First-principles data

Within LDA, CuCoO4 (I4_1md) is found to have a net magnetic moment of 0.3 μB/atom. Within SOGGA, NiMnSrGe2 (F222) (ordered variant in F222) is found to have a net magnetic moment of 0.6 μB/atom. PtVTiS6 (Cm) (using the TiVPtSe6 cell parameters) was studied in MS-B86bl, where its net magnetic moment equals 0.1 μB/atom. PdCr2Te6 (P-31m) (-0.5% uniaxial deformation along [11-20]) was studied in r2SCAN+rVV10, where its net magnetic moment equals 0.6 μB/atom. Within HSE12s, Ce2Se2BrCl (P-4m2) is found to have a net magnetic moment of 0.3 μB/atom. Within MS1, Ga3NbCr4 (I4/mmm) is found to have a net magnetic moment of 1.2 μB/atom. Within r2SCAN+rVV10, Al3Co4Nb2 (P-3m1) is found to have a net magnetic moment of 0.6 μB/atom. Within r2SCAN, Rh2CrCa (P4/mmm) (at 9 GPa) is found to have a net magnetic moment of 0.6 μB/atom. Ni2Pt (P-3m1) (using the CoNi2 cell parameters) was studied in BEEF-vdW, where its net magnetic moment equals 0.5 μB/atom. Al6CrTi (P4/mmm) was studied in HSE06, where its net magnetic moment equals 0.3 μB/atom. PbLi2Dy (Fm-3m) (using the DyPd2Pb cell parameters) was studied in HSE06, where its net magnetic moment equals 1.0 μB/atom. CoFePt2 (Imm2) was studied in SOGGA, where its net magnetic moment equals 1.4 μB/atom. Within PBEsol, UPdZn (P-62m) (remark: not the ground state) is found to have a net magnetic moment of 0.7 μB/atom. Pt2VS2Se4 (P3m1) (AFM stacking of FM (10-10) layers) was studied in r2SCAN+D3(BJ), where its net magnetic moment equals 0.0 μB/atom. Within r2SCAN, Ag3Mn (Pm-3m) (remark: not the ground state) is found to have a net magnetic moment of 1.1 μB/atom. Within rev-vdW-DF2, V3NbSe6Te2 (P3m1) (using the NbZr3Se6Te2 cell parameters) is found to have a net magnetic moment of 0.3 μB/atom. Al2Fe5Cr (I4/mmm) (-1.2% uniaxial deformation along [001]) was studied in LDA, where its net magnetic moment equals 0.4 μB/atom. Within r2SCAN, ScCuRbF6 (P312) is found to have a net magnetic moment of 0.1 μB/atom. Within GAM, Ta3Mn8Mg (P3m1) (on the lattice of Ta3Mn8Zn) is found to have a net magnetic moment of 0.6 μB/atom. Nb2CrZrC4 (C2/m) was studied in PBEsol, where its net magnetic moment equals 0.2 μB/atom. FeCuBr2I2 (C2) was studied in PBEsol, where its net magnetic moment equals 0.0 μB/atom. Within HISS, Zr2FeNi9 (P4/mmm) is found to have a net magnetic moment of 0.5 μB/atom. Within HSE06, CsTmTe2 (R-3m) is found to have a net magnetic moment of 0.5 μB/atom. cobalt chloride (P-3m1) was studied in SCAN+rVV10, where its net magnetic moment equals 1.0 μB/atom.